Computed values

- (010)-oriented MoW2 surface (Fmmm, orthorhombic), 4.5 Å slab: PBE density of states within about 0.2 eV of the Fermi level 0.965 states/eV per atom
- Ni5Pt (Cmmm, orthorhombic): PBE lattice constant a 3.617 Å, lattice constant b 10.79 Å, lattice constant c 3.618 Å, density 11.49 g/cm³, mean distance to the nearest neighbour 2.510 Å, shortest distance between two atoms 2.485 Å
- (11-20)-oriented ordered Mg0.5Cd0.5S surface (R-3m, rhombohedral), 7.6 Å slab: r²SCAN computed band gap 1.3 eV
- (010)-oriented Ag2CuSn surface (P2_1/m, monoclinic), 9.1 Å slab: PBEsol surface energy 0.8 J/m2
- ordered W0.5Mo0.5O3 (Pm, monoclinic), two-dimensional crystal, 1-layer-thick film: HSE06@PBE (remark: doubtful) electron affinity 6.6 eV
- In2Te5 (Cmc21): rev-vdW-DF2 computed band gap 0.6 eV
- (10-10)-oriented wurtzite aluminum arsenide surface, 14.0 Å slab: HSE03 computed smallest direct gap 2.162 eV [experiment: bulk AlAs (cubic, F-43m): smallest direct gap 2.95 eV]
- BiS3Sb, two-dimensional crystal: PBE formation energy -0.3 eV/atom
- Cr2CuSe4 (I4_1/amd, tetragonal), Fe atom occupying a Cu lattice site (Fe(Cu)), on 1 of 4 sublattice sites: PBE lattice constant a 7.381 Å, lattice constant c 10.44 Å, mean distance from the doped site to its 4 nearest neighbours 2.391 Å, change in volume per atom 0.942 %
- B2CNi2Th (I4/mmm, tetragonal), Fe atom occupying a Ni lattice site (Fe(Ni)), on 1 of 10 sublattice sites: r²SCAN lattice constant a 3.679 Å, lattice constant c 10.15 Å, mean distance from the doped site to its 4 nearest neighbours 2.050 Å, change in volume per atom -0.080 %
- LaB6 (lanthanum hexaboride) (Pm-3m, cubic), (111) slab, 4.8 Å slab: r2SCAN+rVV10 computed band gap 0.3 eV
- (110)-oriented delta-titanium nitride surface, 10.5 Å slab: WC (remark: doubtful: it includes the strain energy of another functional's geometry) surface energy 3.1 J/m2